Calculated properties

We ran DFT (r2SCAN) on trigonal Hf3Nb3C4 [P3m1] (at 4 GPa) and found that its unit cell dimension a is 3.191 Å, its unit-cell edge length c is 15.70 Å, its density is 10.34 g/cc, its average nearest-neighbor distance is 2.197 Å, its shortest Nb–neighbor distance in the first coordination shell is 2.159 Å and its longest Nb–X distance (X = first-shell neighbor) is 2.163 Å.